{"compound": "RbOs2O6 β-pyrochlore", "method": "DFT (PBEsol)", "enthalpy of formation [eV per atom]": -1.3}
{"compound": "TiGe2", "space_group": "Cmcm", "method": "DFT (PBE)", "enthalpy of formation [eV per atom]": -0.4}